Compound; Space group; Theory; Remark; Formation enthalpy [eV/atom]
LaNiSnH2; P63/mmc; GGA-PBEsol; doubtful: it includes the strain energy of another functional's geometry; -0.65
ordered Mg0.5Zn0.5O; I41/amd; LDA; doubtful: it includes the strain energy of another functional's geometry; -2.43
MoReS4; Pmma; LDA; doubtful: it includes the strain energy of another functional's geometry; -0.79
TaVO5; P21/m; r2SCAN+rVV10; doubtful: it includes the strain energy of another functional's geometry; -2.78
Ba3SrSn4O12; Pmm2; AM05; doubtful: it includes the strain energy of another functional's geometry; -2.20
MgCd2S3; Imm2; SCAN; doubtful: it includes the strain energy of another functional's geometry; -1.07
WMoTe4; Pmma; LDA; doubtful: it includes the strain energy of another functional's geometry; -0.14
Y2ScInAlN5; Imm2; SevenNet-l3i5 (machine-learned potential); -; -1.13